LaAuO2 (space group R-3m) by r²SCAN → E_f -2.38 eV per atom
SrMn3CuAs3 (space group Pmm2) by r²SCAN → E_f -0.62 eV per atom
Tl5Tm2Bi3Te10 (space group Cmcm) by r²SCAN+rVV10 → E_f -0.65 eV per atom
LiBa5Nb4O15 (space group R-3m) by r²SCAN → E_f -3.14 eV per atom